DFT results

Ti3Sn2S5Se5 (space group P3m1, No. 156), external pressure of 6 GPa / HSE12 (remark: doubtful) / calculated band gap: 0.29 eV
MgPtIn (space group F-43m, No. 216) / SOGGA / calculated band gap: 0.00 eV
alpha-stannous sulfide / DD-RSH-CAM (remark: doubtful: the result may owe much to the strain of another method's geometry) / calculated band gap: 1.30 eV [expt.: band gap = 1.09 eV (orthorhombic, 300 K, direct)]
ordered In0.75Al0.25As0.75Sb0.25 (space group Pmm2, No. 25), external pressure of 1.5 GPa / N12-SX / calculated band gap: 0.71 eV
Nb2WAu2 (space group I4/mmm, No. 139) / HSE06 / calculated band gap: 0.00 eV
SrZnSi3 (space group I4mm, No. 107) / HSE06 / calculated band gap: 0.00 eV
Lu4PAsBi2 (space group P2/m) / HSE06 / calculated band gap: 0.00 eV
ordered Sn0.25Ge0.75 (space group R3m, No. 160), +1.5% (0001) biaxial strain / vdW-DF2 / calculated band gap: 0.00 eV